Simulation summary

1. VNbI<sub>6</sub> (P-31m): LDA (remark: doubtful: the moment doesn't fit the electron count, so bands are partly filled on this k-mesh) maximum spin magnetic moment on a single atom 2.109 μ_B